Calculated properties

crystal; case; theory; remark; ΔEB(Si 2p) relative to the same atom in the defect-free system [eV]
Si(111) with an overlayer of SiO2 (model 2); "Si atom (bonded to 3 O at 1.59 to 1.89 Å and 1 Si at 2.35 Å; 3.3 Å from the defect's centre; 0.6 Å into the amorphous SiO2 from the interface) at a Si dangling bond (backed by three O) (charge +1; 1.0 Å into the amorphous SiO2 from the interface) in a stack"; r2SCAN ΔSCF on HSE06 geometries; "atoms' shifts narrowly missed their lab check; one small model of the interface; a final state kept from drawing electrons into an empty level; the frozen core made Si's shifts 12% too large in test molecules"; 1.15